Formula & Symmetry & Case & Method & Remark & Surface energy per unit area [J/m^2] & measured \\
\hline
LiAlS2 & R3m & (11-20) surface, 5.7 Å film & PBE+D4 & doubtful: it includes the strain energy of another functional's geometry & 0.5 & - \\
zinc-blende GaP & F-43m & (110) surface, 9.6 Å film & SevenNet-l3i5 (machine-learned potential) & - & 0.7 & surface energy 1.9 J/m² (zinc-blende, (110) face) \\
YAlO$_3$ (yttrium monoaluminate) & R-3c, No. 167 & (11-20)-oriented surface, 10.6 Å thin film & GGA-PBEsol & doubtful: it includes the strain energy of another functional's geometry & 1.5 & - \\
CaCd2C3N6 & C2/m & (010) surface, 10.7 Å film & SCAN & doubtful: it includes the strain energy of another functional's geometry & 0.6 & - \\
AlBNAs & R3m, No. 160 & (11-20)-oriented surface, 8.1 Å thin film & LDA & doubtful: it includes the strain energy of another functional's geometry & 1.4 & - \\
CuPt-ordered GaP$_{0.5}$As$_{0.5}$ & - & (11-20)-oriented surface, 5.9 Å thin film & LDA & doubtful: it includes the strain energy of another functional's geometry & 0.9 & - \\
ordered AlP$_{0.6}$As$_{0.4}$ & Imm2, No. 44 & (100)-oriented surface, 3.9 Å thin film & PET-MAD-S 1.6 (machine-learned potential) & - & 0.7 & - \\
WTiN2 & P-3m1 & (10-10) surface, 4.9 Å film & GGA-PBEsol & - & 2.2 & - \\
rock-salt tin monotelluride & Fm-3m, No. 225 & (001)-oriented surface, 12.6 Å thin film & LDA (VWN) & doubtful: it includes the strain energy of another functional's geometry & 0.3 & - \\
epsilon-FeSi & P213 & (001) surface, 11.2 Å film & PET-OMat-S (machine-learned potential) & - & 2.2 & - \\
ordered InP$_{0.5}$As$_{0.5}$ & R3m, No. 160 & (11-20)-oriented surface, 8.5 Å thin film & PET-OMAD-S (machine-learned potential) & - & 0.6 & - \\
WTiO$_4$ & Pmma, No. 51 & (100)-oriented surface, 5.9 Å thin film & LDA & doubtful: it includes the strain energy of another functional's geometry & 1.3 & - \\
Ni$_2$Cu$_3$ & Immm, No. 71 & (001)-oriented surface, 12.7 Å thin film & PET-OMat-S (machine-learned potential) & - & 2.4 & - \\
MnP-type NiSi & Pnma & (001) surface, 11.2 Å film & r²SCAN & doubtful: it includes the strain energy of another functional's geometry & 2.0 & - \\
FeTeSe & Pmn2$_1$, No. 31 & (100)-oriented surface, 9.3 Å thin film & SevenNet-0+D3(BJ) (machine-learned potential) & - & 1.2 & - \\
TlVO$_3$ (thallium(I) metavanadate) & Pbcm, No. 57 & (010)-oriented surface, 21.9 Å thin film & GGA-PBEsol & - & 0.2 & - \\
cubic zinc monoselenide & - & (110)-oriented surface, 6.0 Å thin film & GGA-PBE & doubtful: it includes the strain energy of another functional's geometry & 0.3 & surface energy 0.6 J/m² ((110) face, fracture energy, fracture experiments) \\
1H-CaAlSi & P-6m2 & (11-20) surface, 8.4 Å film & PET-MAD-S 1.6 (machine-learned potential) & - & 1.1 & - \\
B2 ScRu & Pm-3m, No. 221 & (110)-oriented surface, 9.1 Å thin film & LDA & doubtful: it includes the strain energy of another functional's geometry & 2.2 & - \\
BeZn2S3 & P3m1 & (11-20) surface, 3.7 Å film & r²SCAN & - & 0.4 & - \\
CuO (copper monoxide) & P4$_2$/mmc, No. 131 & (101)-oriented surface, 7.7 Å thin film & WC & - & 1.0 & - \\
InGaAsSb & Pmm2, No. 25 & (100)-oriented surface, 10.9 Å thin film & SevenNet-l3i5+D3(BJ) (machine-learned potential) & - & 0.6 & - \\
Na3Bi & Fm-3m & (110) surface, 8.1 Å film & GGA-PBE & doubtful: it includes the strain energy of another functional's geometry & 0.4 & - \\
ordered In$_{0.8}$Al$_{0.2}$P & R3m, No. 160 & (11-20)-oriented surface, 6.2 Å thin film & PET-OMat-S (machine-learned potential) & - & 0.6 & - \\